First-principles data

formula  symmetry  system  functional  mean atomic volume [A^3/atom]
N  Immm  at 3 GPa  LDA  13.2
La$_2$Ni$_4$InSi$_3$  P$\bar{4}$m2  -1.5% uniaxial strain along [100]  PBEsol  16.6
W$_2$Mo$_2$CrC$_5$  Pm  Amm2 order with 0% unlike pairs  PBEsol  9.9
Co$_8$Rh$_3$  C2/m  -  SevenNet-0 (machine-learned potential)  11.7